Computed values

Compound & Case & Functional & Remark & Result \\
\hline
C_Se in free-standing monolayer 2H-WSe$_{2}$ & - & rev-vdW-DF2 & not checked against measurements & formation energy when neutral (from graphite and solid Se) 2.91 eV \\
OH-terminated amorphous Al$_{2}$O$_{3}$ (7.2 OH nm⁻²) & O atom (bonded to C, and to Al of the surface) of intact adsorbed EtCOOH, areal coverage of 0.90 per square nanometer & r²SCAN on r²SCAN+rVV10 geometries & one small patch, and a learned potential made the glass; the surface is metastable, as it has a lower form & net Bader charge of the oxygen atom in the ground state -1.33 e; Bader charge on O in the core-hole state, including the charge of the hole -0.76 e; Bader electrons gained by the adsorbate upon core-hole creation (overestimates the charge transfer) 0.12 \\
single Se atom adsorbed on free-standing pentagonal PdSe$_{2}$ monolayer & - & r²SCAN+rVV10 & depends on the cell's size; not checked against measurements & formation energy for q = 0 with μ_Se = E(bulk Se) 0.70 eV; formation energy at q = 0 under selenium-rich conditions 0.70 eV; formation energy at q = 0 under palladium-rich conditions 0.96 eV \\
the reaction Mo((CH3)3CN)2(N(CH3)2)2* → Mo((CH3)3CN)(N(CH3)2)2* + (CH3)3CN* on Mo(110) precovered with 9.1 NH per nm² & 1.75 nm² cell & harmonic transition-state theory on optB88-vdW//rev-vdW-DF2 & the same calculation in rev-vdW-DF2 missed its lab check on clean surfaces' barriers; the layer rearranges into a higher form than its reference, and a lower one may exist; may be too fast, as any rise to the separated fragments isn't counted & decadic logarithm of the reactive sticking coefficient at 300 °C in the absence of blocking by the layer -16.3 \\
HBr on am-HfO$_{2}$ with a surface OH concentration of 6.7×10¹⁴ cm⁻² & coverage 0.84 per nm², reacted: split into Br (unbound) and H (on O), 1 Br-H bond opened & RPBE-D3//r²SCAN+rVV10 & not checked against measurements; one small patch, and a learned potential made the glass; other products may be lower & adsorption energy with surface reaction, referenced to the gas-phase molecule (exothermic negative) -1.27 eV \\
Nb (bcc) sigma-5 (310)[001] symmetric tilt boundary containing Co & lowest-energy interstitial site, one solute atom per 0.86 nm² & r2SCAN & this method missed its lab check; the two sides sheared, so it depends on the coverage & impurity segregation energy with respect to the substitutional position in bulk Nb (negative = attractive) -0.89 eV \\
thermal ALD of RuAl on Al-terminated RuAl(100) from Ru(Me-amd)2(CO)2, then Al(CH3CH(CH2)CH3)3 & doses: 10 Pa for 2 s then 100 Pa for 10 s, with 5 s purges, Me-amd: N,N'-dimethylacetamidinate & a mean-field microkinetic model on RPBE//rev-vdW-DF2 (worse than guessing on published processes) & this model missed its lab check; depends on steps whose barriers are unknown; growth from the precursor alone may be false; the precursor already loosens a ligand as it lands; the model has no sink for the precursor's carbon, so any that stays limits growth; no growth of RuAl; that may be false, as this functional puts deposition too far uphill & net Al GPC at 400 °C 0.00 atoms/nm²; net Ru GPC at 400 °C 0.00 atoms/nm² \\
C$_{2}$H$_{4}$* dissociation to 2 CH$_{2}$* on the Si termination of NiSi$_{2}$(111) & - & RPBE//rev-vdW-DF2 & not checked against measurements & reaction energy at infinite separation of the adsorbed species 1.06 eV \\
aqueous half-reaction [Cu(OH)(H2O)5]⁺ + e⁻ ⇌ [Cu(OH)(H2O)] + 4 H2O & - & PBE0-D3(BJ)/SMD//B3LYP-D4 with 12 explicit outer waters & the method's mean absolute error on like measurements is 0.19 V & standard reduction potential vs. SHE 0.25 V \\
gaseous SiCl3N(CH3)2 & N$_{2}$ bath gas at 100 Pa, reactant at 10 Pa & unimolecular rate theory on r²SCAN-D4//PBE0-D3(BJ) & the same calculation in ωB97M-V missed its lab check on main-group rates & log10 of the upper limit to the total single-step unimolecular decomposition rate in s⁻¹ at 100 °C -25.9; log10 of the upper limit to the total single-step unimolecular decomposition rate in s⁻¹ at 200 °C -16.3; log10 of the upper limit to the total single-step unimolecular decomposition rate in s⁻¹ at 300 °C -10.0; log10 of the upper limit to the total single-step unimolecular decomposition rate in s⁻¹ at 400 °C -5.6; T(k$_{tot}$,upper = 0.01 s⁻¹) for one-step unimolecular decomposition 515 °C \\
cleavage of the Ge-H bond in Ge(OH)$_{3}$-H by aqueous F⁻ & 3 additional explicit H₂O, etchant at 1 mol L⁻¹, alternative pathway (associative) rather than the lowest found & r²SCAN-D4/SMD//B3LYP-D4 & this method missed its lab check; ωB97M-V's barriers for Ge and SiGe are far above those from measured etch rates & ΔG‡(25 °C, largest rise from reactants or any earlier minimum) 129.3 kJ/mol \\
short-circuited Al(111)/Hf$_{0.5}$Zr$_{0.5}$O$_{2}$(111)/Al(111) capacitor with the film in the ferroelectric Pca2_1 phase & 6 cation layers thick, ordered alloy, fcc Al strained to match the film, abrupt interfaces, single domain, polarization relative to cubic fluorite & r²SCAN+rVV10 & not checked against measurements & minor principal strain imposed on the electrode to fit the film (positive in tension) -4.2 %; highest eigenvalue of the in-plane strain tensor of the electrode matched to the film (tension positive) -1.7 % \\
bare W(110) & reaction Mo(NtBu)2(NMe2)2 → Mo(NtBu)(NMe2)2* + NtBu* (Mo(NtBu)2(NMe2)2 = bis(tert-butylimido)bis(dimethylamido)molybdenum) at a full inhibitor layer of acetic acid (bound by AcOH → C2H3O2* + ½ H2; 7.4 per nm²), 1.48 nm² cell, gas at 10 Pa & transition-state theory on rev-vdW-DF2//r²SCAN+rVV10 & not checked against measurements; a surface atom is drawn up, over an unknown barrier; from a constrained structure, not a true saddle; with estimated vibrations & log10 of the forward rate constant from the adsorbed state (s⁻¹) at 250 °C -70.2 \\
gas-phase ion-pair formation e⁻ + InMe(OH) → In(OH)⁺ + CH3⁻ + e⁻ & - & B2GP-PLYP-D3(BJ)//ωB97X-D3(BJ) & not checked against measurements & thermochemical threshold at 0 K 9.75 eV \\
GaF$_{3}$(01-12) surface at its five-coordinated site & reaction Ga* + 3 F* + 2 Ga(NMe2)3(g) → Ga vacancy + 3 GaF(NMe2)2(g) at a top Ga atom (originally bonded to 5 F), 2.01 nm² slab cell & ωB97M-V//r²SCAN+rVV10 & r2SCAN+rVV10 missed its lab check on which materials etch & net reaction energy per atom removed 3.87 eV \\
the reaction CNH2* → CNH* + H* on Si-terminated PtSi(011) (axes b < a < c) & - & optB88-vdW//rev-vdW-DF2 & the same calculation in rev-vdW-DF2 missed its lab check; the surface itself rearranges & forward activation barrier from the adsorbed reactant 0.99 eV \\